{"compound": "RhAuAg4", "space_group": "Pmmm", "method": "BLYP", "total magnetic moment per atom [μB/atom]": 0.1}
{"compound": "RbCrF6", "space_group": "R-3", "method": "DFT-LDA", "total magnetic moment per atom [μB/atom]": 0.1}
{"compound": "Mn2HgSeTe2", "space_group": "Cm", "method": "HSE12s", "remark": "not the ground state", "total magnetic moment per atom [μB/atom]": 1.7}
{"compound": "L12 Pt3Ni", "system": "shear strain of +4.5% between the [110] and [001] directions", "method": "vdW-DF-C09", "remark": "doubtful", "total magnetic moment per atom [μB/atom]": 0.3}
{"compound": "CoCu5", "space_group": "Cmmm", "method": "HSE06 hybrid DFT", "total magnetic moment per atom [μB/atom]": 0.3}
{"compound": "Y2TiInN", "space_group": "P4/mmm", "system": "constrained to the Y2HfInN lattice", "method": "r2SCAN+SOC", "total magnetic moment per atom [μB/atom]": 0.3}
{"compound": "Co3Al", "space_group": "Fm-3m", "method": "DFT (PBEsol)", "total magnetic moment per atom [μB/atom]": 1.0}
{"compound": "Mn2GeTe4", "space_group": "I-42m", "method": "PBEsol+U", "total magnetic moment per atom [μB/atom]": 0.0}